| Compound | System | Method | Remark | Isotropic part of the ⁹³Nb hyperfine tensor [MHz] |
|---|---|---|---|---|
| m-HfO₂ | niobium-scandium pair (Nb(Hf)–Sc(Hf)), charge -1, spin 1/2, about C1 symmetry, nucleus: Nb with 7 O at 1.96 to 2.28 Å, part of the defect and with the most spin | r²SCAN on HSE06 geometries | transition-metal guests' couplings missed their lab check; much of the isotropic part may be the PAW potential's error; the PAW potential put a test molecule's isotropic part far off; the orbital term is left out, and may be large; in a test radical the isotropic part was over 25% off the all-electron value | -268 |